Simulation summary

cubic scandia (Ia-3), Au on the Sc site, at the 24d position, 6 × O at ⟨d⟩ = 2.12 Å by r²SCAN → Bader charge of the Au atom (defect charge +2) 1.65 e, Bader charge of the Au atom (defect charge 0) 1.18 e, Bader charge of the Au atom (defect charge -2) 0.38 e